{"formula": "Sc₂TiPd₅", "sg": "#55", "xc": "r²SCAN", "mean imaginary part of the interband dielectric function from 800 to 2500 nm": 36}
{"formula": "Mg2RhIr", "sg": "Cm", "xc": "r²SCAN", "mean imaginary part of the interband dielectric function from 800 to 2500 nm": 24}
{"formula": "Sc₂Rh₃Si₅", "sg": "#72", "xc": "r²SCAN", "mean imaginary part of the interband dielectric function from 800 to 2500 nm": 30}
{"formula": "MgHf2Ga2", "sg": "P4/mbm", "xc": "r²SCAN", "mean imaginary part of the interband dielectric function from 800 to 2500 nm": 35}
{"formula": "HfSi2", "sg": "P6222", "xc": "r²SCAN", "mean imaginary part of the interband dielectric function from 800 to 2500 nm": 25}
{"formula": "HfTi₄Ru", "sg": "#12", "xc": "r²SCAN", "mean imaginary part of the interband dielectric function from 800 to 2500 nm": 38}
{"formula": "PdAlTe₂", "sg": "#160", "xc": "r2SCAN+rVV10", "mean imaginary part of the interband dielectric function from 800 to 2500 nm": 16}
{"formula": "TiAu₄Al", "sg": "#65", "xc": "r²SCAN", "mean imaginary part of the interband dielectric function from 800 to 2500 nm": 24}
{"formula": "Sc₂CoAu", "sg": "#123", "xc": "r²SCAN", "mean imaginary part of the interband dielectric function from 800 to 2500 nm": 21}
{"formula": "Y₃Pd₈Ag", "sg": "#160", "xc": "r²SCAN", "mean imaginary part of the interband dielectric function from 800 to 2500 nm": 45}
{"formula": "Sc₂HfZn₃", "sg": "#123", "xc": "r²SCAN", "mean imaginary part of the interband dielectric function from 800 to 2500 nm": 20}
{"formula": "LaFe₂B₂", "sg": "#139", "xc": "r²SCAN", "mean imaginary part of the interband dielectric function from 800 to 2500 nm": 30}
{"formula": "Pd5AgP", "sg": "P4/mmm", "xc": "r²SCAN", "mean imaginary part of the interband dielectric function from 800 to 2500 nm": 35}
{"formula": "SmAuAs2", "sg": "Cmce", "xc": "r²SCAN", "mean imaginary part of the interband dielectric function from 800 to 2500 nm": 15}
{"formula": "ErNi₂B₂C", "sg": "#139", "xc": "r²SCAN", "mean imaginary part of the interband dielectric function from 800 to 2500 nm": 19}
{"formula": "Ba₄Zn₃Ge₅", "sg": "#187", "xc": "r²SCAN", "mean imaginary part of the interband dielectric function from 800 to 2500 nm": 13}